ZrTi3O8 (Pmmm)
functional: DFT (PBEsol)
volume: 11.0 Å³/atom